Simulation summary

Crystal & Case & Method & Remark & Result \\
\hline
a-SiO$_2$ with 4.1 surface OH sites per nm² & band of the symmetric N-C stretch of CH3 bonded to N (mixed with the rock of CH3 bonded to N; one mode per cell) at the reacting site after the step O-H* + O-Hf(C5H5)(NMe2)2* → (O)2Hf(C5H5)(NMe2)* + HNMe2 (earlier: HfCp(NMe2)3 binds at O-H and loses NMe2 as HNMe2), simulation cell of 1.5 nm² & PBEsol & one small patch, and a learned potential made the glass; the product may have lower forms & average length of the bonds undergoing the stretching vibration 1.462 angstrom \\
(2×1) phase of Cl-covered Si(001) & band of the symmetric Si-Cl stretch of Cl bonded to Si (mixed with the Ge-Si stretch of Si bonded to three Cl and Ge; skeletal bend at Si bonded to three Cl and Ge; one mode per cell) at the reacting site after the step SiCl2(g) + Cl* → SiCl3* (at a surface Ge atom next to Ge), simulation cell of 2.4 nm² & r2SCAN+rVV10 & the product may have lower forms & average length of the bonds undergoing the stretching vibration 2.035 angstrom; bond-projected interatomic force constant in Cartesian coordinates 15.3 eV/Å²; share of the assigned vibration in the band 62 % \\